Calculated properties

Cu₃Mg₂SbO₆ in R3̄c, rhombohedral by r2SCAN+rVV10 -> modulus of rigidity (G) 55 GPa, Young modulus 144 GPa
Hf₂TiN₃ in I4/mmm, tetragonal by DFT (r2SCAN) -> modulus of rigidity (G) 170 GPa, Young modulus 422 GPa
CsNaV₂O₆ in C2/c, monoclinic by DFT (r2SCAN) -> modulus of rigidity (G) 12 GPa, Young modulus 33 GPa
LiNi3O4 in Pm-3m by DFT (r2SCAN) -> modulus of rigidity (G) 107 GPa, Young modulus 274 GPa
Mg₃H₄O in P3̄m1, trigonal by r2SCAN+rVV10 -> modulus of rigidity (G) 28 GPa, Young modulus 67 GPa
Tl2Pb2ZrTe5 in P41 by r2SCAN+rVV10 -> modulus of rigidity (G) 20 GPa, Young modulus 50 GPa
CdIn₂SnP₄ in I4̄2m, tetragonal by r2SCAN+rVV10 -> modulus of rigidity (G) 32 GPa, Young modulus 84 GPa
BaAcScZrO₆ in C2/m, monoclinic by DFT (LDA) -> modulus of rigidity (G) 86 GPa, Young modulus 222 GPa
Sr3In(BO3)3 in R-3 by DFT (r2SCAN) -> modulus of rigidity (G) 47 GPa, Young modulus 119 GPa
Cs₄HgGa₁₂Sb₆P₄ in R3, rhombohedral by DFT (r2SCAN) -> modulus of rigidity (G) 32 GPa, Young modulus 78 GPa
Pd2CuZn2Al in Pmc21 by DFT (r2SCAN) -> modulus of rigidity (G) 40 GPa, Young modulus 111 GPa
scheelite-type YAsO₄ by DFT (r2SCAN) -> modulus of rigidity (G) 77 GPa, Young modulus 198 GPa
CH3NH3Na2InSi(BF4)2F6 in P1 by DFT (r2SCAN) -> modulus of rigidity (G) 3 GPa, Young modulus 8 GPa
Hf6NbN7 in R-3 by DFT (r2SCAN) -> modulus of rigidity (G) 156 GPa, Young modulus 396 GPa
(ClF₄)(BF₄) in Amm2, orthorhombic by r2SCAN+rVV10 -> modulus of rigidity (G) 11 GPa, Young modulus 27 GPa
LiCuIn₂Te₄ in I4̄2m, tetragonal by r2SCAN+rVV10 -> modulus of rigidity (G) 16 GPa, Young modulus 43 GPa